Simulation summary

r2SCAN+U gives M-type hexaferrite LaFe12O19 an O 2p PDOS per atom integrated over occupied states of 5.2 and an oxygen 2p band centre (filled states only, valence band top at zero) of -4.41 eV. DFT-r2SCAN predicts that NaPb2PuO6 in R3 has a volume of 15.2 Å³/atom. DFT-r2SCAN gives Pt2InAl in P6_3/mmc a D(E_F) with spin-orbit interaction of 0.26 per eV per atom. r2SCAN+rVV10 predicts that PuBr2Cl5 in C2/m has a chlorine 3p band centre (filled states only, valence band top at zero) of -2.39 eV. DFT-HSE06 gives Ag2HgSiSeS3 in Cm a calculated min. direct gap of 1.52 eV, a calculated band gap including spin-orbit coupling of 1.33 eV and a calculated smallest same-k valence-to-conduction gap with SOC of 1.51 eV. DFT-r2SCAN predicts that MgTaSn in P4/nmm has a Ta 5d partial density of states at the Fermi level per eV per Ta atom of 0.61, a Sn 5s partial density of states at the Fermi level per eV per Sn atom of 0.032 and a Sn 5p partial density of states at the Fermi level per eV per Sn atom of 0.37. DFT-r2SCAN gives YNiP2 in P4/nmm a ρλ along the worst axis of 39.0 ×10⁻¹⁶ Ω m². DFT-r2SCAN predicts that BaF3 in R-3m has a maximum spin moment within an atomic sphere of 0.60 μ_B. r2SCAN+U predicts that CaMnF4 in C2/c has an EFG V_zz (Ca) of 0.81 ×10²¹ V/m², a η of the EFG at Ca of 0.85, an absolute value of the nuclear quadrupole coupling constant of calcium of 0.799 MHz, a maximum calcium nuclear quadrupole resonance (NQR) frequency of 0.158 MHz, an EFG V_zz (Mn) of -2.97 ×10²¹ V/m² and a η of the EFG at Mn of 0.62. DFT-r2SCAN gives Ca3Ni2Sn3 in C2/m a volume of 23.6 Å³/atom. DFT-r2SCAN gives Au3Zn7 in C2/m an imaginary part of the interband dielectric function at 0.5 eV of 93, an imaginary part of the interband dielectric function at 0.75 eV of 40, an imaginary part of the interband dielectric function at 1 eV of 35, an imaginary part of the interband dielectric function at 1.25 eV of 32, an imaginary part of the interband dielectric function at 1.5 eV of 26 and an imaginary part of the interband dielectric function at 2 eV of 16. r2SCAN+rVV10 predicts that Cs3Ca2I2Cl5 in I4/mmm has an E_above_hull of 0.0 meV/atom, a cohesive energy of the solid of 3.79 eV per atom, a crystallographic density D_x of 3.51 g/cm3 and a formation energy with SOC of -2.434 eV per atom. DFT-r2SCAN predicts that Ca2Au3In in Imm2 has a D(E_F) with spin-orbit interaction of 0.53 per eV per atom. r2SCAN+rVV10 predicts that C10H14Cl2MnN2O2 in P-1 has a maximum spin moment within an atomic sphere of 4.24 μ_B. r2SCAN+rVV10 gives BaCu2AlSe4 in I222 a volume of 24.3 Å³/atom. DFT-r2SCAN gives Ba3Au2In7 in R-3m an average partial charge on barium by Bader partitioning of 1.16 e, an average partial charge on gold by Bader partitioning of -0.94 e and an average partial charge on indium by Bader partitioning of -0.23 e.